First-principles data

| compound | symmetry | functional | remark | result |
|---|---|---|---|---|
| Fe$_2$KN$_2$ | I4/mmm, no. 139 | DFT (r2SCAN) | the magnetic order is undecided | maximum local magnetic moment 2.22 μB; volume magnetization μ$_{0M}$ 0.00 T; spin polarization ratio at the Fermi energy (absolute value) 0.0 %; magnetic energy difference ΔE = E$_{other}$ − E$_{FM}$ (lowest-energy other order) -1.3 meV per magnetic atom |
| CaNa$_2$Se$_4$Sn | P2/m, no. 10 | r2SCAN+rVV10 | - | density 4.37 g/cm3; E$_{hull}$ (compound itself excluded from the hull) 44 meV atom⁻¹; cohesive energy 3.60 eV atom⁻¹ |
| Fe$_3$Na$_2$O$_6$ | P$\bar{1}$, no. 2 | DFT (r2SCAN) | - | theoretical energy gap 0.84 eV |
| TaMn | P4/nmm | DFT (r2SCAN) | - | average volume per atom 15.8 Å³ per atom |
| Mn$_3$O$_6$Sr | R3, no. 146 | DFT (r2SCAN) | - | theoretical energy gap 0.44 eV |
| LaCdAsO | P4/nmm | r2SCAN+rVV10 | - | theoretical energy gap 1.61 eV |
| Br$_2$OV | Imm2, no. 44 | HSE06+D3 | - | maximum local magnetic moment 0.72 μB; volume magnetization μ$_{0M}$ 0.00 T; magnetic energy difference ΔE = E$_{other}$ − E$_{FM}$ (lowest-energy other order) -4 meV per magnetic atom |
| Cs4HgP2 | R-3m | DFT-PBE | - | density 4.06 g/cm3; E$_{hull}$ (compound itself excluded from the hull) -58 meV atom⁻¹; cohesive energy 1.80 eV atom⁻¹ |
| BrCl$_3$Cs$_2$Zn | P2$_1$/m, no. 11 | HSEsol | - | ΔH$_f$ -1.80 eV atom⁻¹ |
| sulvanite Cu3NbSe4 | P-43m | r2SCANh | - | ΔH$_f$ -0.66 eV atom⁻¹ |
| Bi$_5$Ca$_4$Li$_5$Na$_2$ | I$\bar{4}$, no. 82 | DFT (r2SCAN) | - | average volume per atom 29.8 Å³ per atom |
| GeIrLa | P6$_3$/mmc, no. 194 | DFT-PBE | - | average volume per atom 22.7 Å³ per atom |